First-principles data

crystal	space group	system	method	result
IrCu	-	(100) film, about 11 Å thick ({111} on the underlying cubic axes), with Al for the outermost Cu	HSE	calculated electronic band gap 0.00 eV
ordered In0.4Al0.2Ga0.4P0.8As0.2	Cm	-	r²SCAN	V/N 22.8 Å3/atom